Simulation summary

Q: What does r2SCAN+rVV10 give for a single Re adatom on hydroxylated α-Al2O3(0001), with 15.3 bridging OH per nm² (unreacted with the surface) (remark: this method missed its lab check)?
A: The binding energy against the free atom (positive if bound) is 0.78 eV.

Task: estimate the PBEsol result for a single Pd adatom on β-Si3N4(10-10) with 4.5 NH2 and 4.5 NH per nm² (unreacted with the surface) (remark: the same calculation in r2SCAN+rVV10 missed its lab check; may include a change of the surface itself).
Answer: binding energy against the free atom (positive if bound) 2.08 eV